Computed values

Formula  Case  Method  Remark  Result
SiHI2_ads → SiI2_ads + H_ads on silicon-terminated TiSi2(111) with the C54 structure  -  harmonic transition-state theory on r2SCAN+rVV10//rev-vdW-DF2  the same calculation in rev-vdW-DF2 missed its lab check on barriers  log₁₀ of the forward rate constant k_f (s⁻¹) at 200 °C 9.8; log₁₀ of the forward rate constant k_f (s⁻¹) at 300 °C 10.3; log₁₀ of the forward rate constant k_f (s⁻¹) at 400 °C 10.7; log10 of the reverse rate constant in s⁻¹ at 300 °C, per site at unit coverages 9.3
gas-phase reaction WF6 + H2 → WHF5 + HF  -  transition-state theory on CCSD(T)//PBE0-D3(BJ)  not checked against measurements  log10(k′/s⁻¹), with k′ the pseudo-first-order rate constant at 100 Pa co-reactant and 200 °C -17.0; log10(k′/s⁻¹), with k′ the pseudo-first-order rate constant at 100 Pa co-reactant and 300 °C -13.2; log10(k′/s⁻¹), with k′ the pseudo-first-order rate constant at 100 Pa co-reactant and 400 °C -10.6
vacuum-separated Hf0.5Zr0.5O2 (010) slab containing 6 cation layers and constructed from the monoclinic structure (space group P21/c)  alternating Hf and Zr planes, 2 O adsorbed as peroxide on each surface per 27 Å² cell  HSE06 on r2SCAN+rVV10 geometries  not checked against measurements; the k-mesh can miss a band edge  electron affinity from the bulk CBM, averaged over both surfaces 3.62 eV
InGaZnO4 (amorphous, low density, 4.75 g/cm³)  In atom (with a share of the trapped electrons; neighbours O at 2.04, 2.12 and 2.17 Å; nearest metal In at 2.77 Å; 2.07 Å from the defect) at an O vacancy (charge 0; the missing O was bonded to 2 In and 1 Zn; nearest metals In at 2.1 Å, In at 2.2 Å, Zn at 2.5 Å, Zn at 2.8 Å and Zn at 3.6 Å)  HSE06 ΔSCF on r2SCAN geometries  not checked against measurements; a learned potential made the glass  core-electron binding energy shift ΔCEBE of In 3d from the In mean in the defect-free film 0.15 eV